formula & symmetry & method & result \\
\hline
orthorhombic CaCoH4 & Cmcm, no. 63 & r2SCAN & minimum cobalt–hydrogen bond distance d_min 1.56 Å; minimum calcium–hydrogen bond distance d_min 2.29 Å \\
Ag5BiCl12 & P-1 & r²SCAN+rVV10 & minimum silver–chlorine bond distance d_min 2.46 Å; minimum bismuth–chlorine bond distance d_min 2.70 Å \\
monoclinic C10H9Cl4N3Pt & P21/m, no. 11 & r²SCAN+rVV10 & minimum nitrogen–hydrogen bond distance d_min 1.02 Å; minimum carbon–hydrogen bond distance d_min 1.08 Å; minimum carbon–nitrogen bond distance d_min 1.35 Å; minimum platinum–nitrogen bond distance d_min 2.05 Å; minimum platinum–chlorine bond distance d_min 2.33 Å \\
triclinic BaAgCu2Cl6 & P-1, no. 2 & r²SCAN+U+rVV10 & minimum copper–chlorine bond distance d_min 2.19 Å; minimum silver–chlorine bond distance d_min 2.55 Å; minimum barium–chlorine bond distance d_min 3.05 Å \\
orthorhombic K2ScTiAs2O & Immm, no. 71 & r2SCAN & minimum titanium–oxygen bond distance d_min 2.09 Å; minimum scandium–oxygen bond distance d_min 2.17 Å; minimum scandium–arsenic bond distance d_min 2.75 Å; minimum potassium–oxygen bond distance d_min 3.05 Å \\
monoclinic Ba3Mg4Ag2 & C2/m, no. 12 & r2SCAN & minimum magnesium–silver bond distance d_min 2.74 Å; minimum barium–silver bond distance d_min 3.43 Å; minimum barium–magnesium bond distance d_min 3.59 Å \\
monoclinic Li4Nb3V3Sb2O16 & Cm, no. 8 & r²SCAN+U & minimum niobium–oxygen bond distance d_min 1.87 Å; minimum vanadium–oxygen bond distance d_min 1.92 Å; minimum lithium–oxygen bond distance d_min 1.93 Å; minimum antimony–oxygen bond distance d_min 2.03 Å \\
orthorhombic SrIn6Sn5 & Immm, no. 71 & r2SCAN & closest Sn–Sn contact distance 3.13 Å; closest In–In contact distance 3.24 Å; minimum indium–tin bond distance d_min 3.24 Å; minimum strontium–indium bond distance d_min 3.52 Å \\
orthorhombic HfZrCu3 & Cmcm, no. 63 & r2SCAN & closest Cu–Cu contact distance 2.42 Å; minimum hafnium–copper bond distance d_min 2.72 Å; minimum zirconium–copper bond distance d_min 2.84 Å \\
LaCuZn & C2/m & r2SCAN & closest Cu–Cu contact distance 2.61 Å; minimum copper–zinc bond distance d_min 2.61 Å; minimum lanthanum–copper bond distance d_min 2.94 Å \\
rhombohedral Na2BiPuO6 & R3, no. 146 & r²SCAN+U & minimum plutonium–oxygen bond distance d_min 2.01 Å; minimum bismuth–oxygen bond distance d_min 2.27 Å; minimum sodium–oxygen bond distance d_min 2.33 Å \\
monoclinic Y2Zr2O7 & C2/m, no. 12 & r2SCAN & minimum zirconium–oxygen bond distance d_min 1.95 Å; minimum yttrium–oxygen bond distance d_min 2.20 Å \\
monoclinic NdPaSe4 & C2/m, no. 12 & r²SCAN+rVV10 & minimum protactinium–selenium bond distance d_min 2.73 Å; minimum neodymium–selenium bond distance d_min 2.93 Å \\
orthorhombic Sr5CaAu6 & Immm, no. 71 & r2SCAN & minimum calcium–gold bond distance d_min 3.18 Å; minimum strontium–gold bond distance d_min 3.22 Å \\
MgZn3Al3 & P63/m & r2SCAN & minimum zinc–aluminum bond distance d_min 2.65 Å; minimum magnesium–zinc bond distance d_min 2.78 Å \\
cubic Fr2LiIr(CN)6 & Fm-3m, no. 225 & r2SCAN & minimum carbon–nitrogen bond distance d_min 1.16 Å; minimum iridium–carbon bond distance d_min 2.01 Å; minimum lithium–nitrogen bond distance d_min 2.20 Å; minimum francium–nitrogen bond distance d_min 3.83 Å \\
Ba2Ga3Sn & Fmmm & r2SCAN & closest Ga–Ga contact distance 2.48 Å; minimum gallium–tin bond distance d_min 2.71 Å; minimum barium–tin bond distance d_min 3.62 Å \\
tetragonal Zn2MnWN4 & I-42m, no. 121 & r2SCAN & minimum tungsten–nitrogen bond distance d_min 1.87 Å; minimum zinc–nitrogen bond distance d_min 2.03 Å; minimum manganese–nitrogen bond distance d_min 2.08 Å \\
orthorhombic MoP2O6(P2O7) & P212121, no. 19 & r2SCAN & minimum phosphorus–oxygen bond distance d_min 1.45 Å; minimum molybdenum–oxygen bond distance d_min 1.85 Å \\
orthorhombic TiTaW4 & Cmmm, no. 65 & r2SCAN & closest W–W contact distance 2.69 Å; minimum tantalum–tungsten bond distance d_min 2.78 Å; minimum titanium–tungsten bond distance d_min 2.79 Å \\
cubic Cs2LiAsBr6 & Fm-3m, no. 225 & r²SCAN+rVV10 & minimum arsenic–bromine bond distance d_min 2.65 Å; minimum lithium–bromine bond distance d_min 2.73 Å; minimum cesium–bromine bond distance d_min 3.80 Å \\
triclinic Fe23O25 & P-1, no. 2 & r²SCAN+U & minimum iron–oxygen bond distance d_min 2.01 Å \\
monoclinic HfAu6In & C2/m, no. 12 & r2SCAN & closest Au–Au contact distance 2.89 Å; minimum hafnium–gold bond distance d_min 2.91 Å; minimum gold–indium bond distance d_min 2.94 Å \\
orthorhombic BaPt2In5 & Immm, no. 71 & r2SCAN & minimum platinum–indium bond distance d_min 2.62 Å; minimum barium–platinum bond distance d_min 3.65 Å \\
monoclinic LiCeIBr4 & C2/m, no. 12 & r²SCAN+rVV10 & minimum lithium–bromine bond distance d_min 2.60 Å; minimum cerium–bromine bond distance d_min 2.70 Å; minimum cerium–iodine bond distance d_min 3.09 Å \\
monoclinic TiPtCu2 & P21/m, no. 11 & r2SCAN & minimum titanium–platinum bond distance d_min 2.52 Å; closest Cu–Cu contact distance 2.58 Å \\
triclinic PdAg2Au2 & P-1, no. 2 & r2SCAN & minimum palladium–gold bond distance d_min 2.80 Å; minimum silver–gold bond distance d_min 2.83 Å \\
Tutton salt (NH4)2Ni(SO4)2·6H2O & - & r²SCAN+U+rVV10 & minimum hydrogen–oxygen bond distance d_min 0.98 Å; minimum nitrogen–hydrogen bond distance d_min 1.02 Å; minimum sulfur–oxygen bond distance d_min 1.47 Å; minimum nickel–oxygen bond distance d_min 2.04 Å \\
orthorhombic WAl6 & Cmcm, no. 63 & r2SCAN & closest Al–Al contact distance 2.52 Å; minimum tungsten–aluminum bond distance d_min 2.58 Å \\
Co4Ni2Rh3 & C2/m & r2SCAN & closest Co–Co contact distance 2.42 Å; minimum cobalt–nickel bond distance d_min 2.49 Å; minimum nickel–rhodium bond distance d_min 2.50 Å \\
orthorhombic LaSnSb & Cmcm, no. 63 & r²SCAN+rVV10 & closest Sb–Sb contact distance 3.17 Å; closest Sn–Sn contact distance 3.17 Å; minimum lanthanum–antimony bond distance d_min 3.23 Å \\
orthorhombic Rb3NaTe2 & Ibam, no. 72 & r²SCAN+rVV10 & minimum sodium–tellurium bond distance d_min 3.19 Å; minimum rubidium–tellurium bond distance d_min 3.52 Å \\